Calculated properties

r²SCAN predicts that missing oxygen atom in amorphous In-Ga-Zn oxide with In, Ga and Zn in the atomic ratio 2:1:2 (remark: a learned potential made the glass; not checked against measurements) has a standard deviation over sites of the lowest single-hop barrier (charge +2, the vacancy moves) of 0.28 eV.
HSE06 (relaxed in HSE06) gives interstitial H in amorphous In2O3 (remark: a learned potential made the glass; not checked against measurements; in r2SCAN it would probably ionise first at some sites; a larger cell would probably lower r2SCAN's barrier at some sites) a standard deviation over sites of the lowest single-hop barrier (charge -1, H moves among the metals) of 0.45 eV.
DD-PBE0 predicts that an O vacancy holding two H in amorphous In-Ga-Zn oxide (In:Ga:Zn = 3:1:2) (remark: a learned potential made the glass; not checked against measurements; in r2SCAN it would probably ionise first at some sites; a larger cell would probably lower r2SCAN's barrier at most sites) has a standard deviation over sites of the lowest single-hop barrier (charge 0, from two H on metals to H2) of 0.18 eV.
HSE predicts that amorphous indium zinc oxide (In:Zn = 1:3 in atomic ratio) with interstitial hydrogen (remark: a learned potential made the glass; not checked against measurements; in r2SCAN it would probably ionise first at some sites; a larger cell would probably lower r2SCAN's barrier at some sites) has a standard deviation over sites of the lowest single-hop barrier (charge -1, H moves among the metals) of 0.36 eV.
HSE predicts that amorphous indium gallium zinc oxide (In:Ga:Zn = 4:2:3 in atomic ratio) with interstitial hydrogen (remark: a learned potential made the glass; not checked against measurements; only 10 of 24 sites gave a value; a larger cell would probably lower r2SCAN's barrier at most sites) has a standard deviation over sites of the lowest single-hop barrier (charge -1, from H on metal to a hydroxyl) of 0.46 eV.
DD-PBE0 predicts that H_i in a-InGaZnO4 (quench rate 270 K/ps) (remark: a learned potential made the glass; not checked against measurements) has a standard deviation over sites of the lowest single-hop barrier (charge +1, the proton moves to another O) of 0.30 eV.
r²SCAN gives amorphous indium zinc oxide (In:Zn = 5:1 in atomic ratio) with interstitial hydrogen (remark: a learned potential made the glass; not checked against measurements) a standard deviation over sites of the lowest single-hop barrier (charge +1, the proton moves to another O) of 0.28 eV.
HSE gives amorphous indium zinc oxide (In:Zn = 2:1 in atomic ratio) with interstitial hydrogen (remark: a learned potential made the glass; not checked against measurements; in r2SCAN it would probably ionise first at some sites; a larger cell would probably lower r2SCAN's barrier at some sites) a standard deviation over sites of the lowest single-hop barrier (charge -1, H moves among the metals) of 0.43 eV.
HISS predicts that an H-occupied O vacancy in amorphous In-Zn oxide with In:Zn = 1:5 (remark: a learned potential made the glass; not checked against measurements) has a standard deviation over sites of the lowest single-hop barrier (charge +1, H moves among the metals) of 0.64 eV.
HISS predicts that an O vacancy in amorphous In-Zn oxide (In:Zn = 1:1) (remark: a learned potential made the glass; not checked against measurements; only 8 of 28 sites gave a value; in r2SCAN it would probably ionise first at most sites; a larger cell would probably lower r2SCAN's barrier at most sites) has a standard deviation over sites of the lowest single-hop barrier (charge 0, the vacancy moves) of 0.55 eV.
HSE06 (relaxed in HSE06) predicts that amorphous indium gallium zinc oxide (In:Ga:Zn = 3:1:1 in atomic ratio) with interstitial hydrogen (remark: a learned potential made the glass; not checked against measurements; only 6 of 32 sites gave a value; a larger cell would probably lower r2SCAN's barrier at most sites) has a standard deviation over sites of the lowest single-hop barrier (charge -1, from H on metal to a hydroxyl) of 0.30 eV.
DD-PBE0 gives an O vacancy holding two H in amorphous In-Ga-Zn oxide (In:Ga:Zn = 2:3:1) (remark: a learned potential made the glass; not checked against measurements) a standard deviation over sites of the lowest single-hop barrier (charge 0, from two H on metals to one H on metal and a hydroxyl) of 0.63 eV.